Q: What does MS-PBEl give for the (110) Ni3AsS surface (Pmc21, #26) (9.5 Å thick film)?
A: The average DOS within approximately ±0.2 eV of the Fermi level is 0.718 states/eV per atom.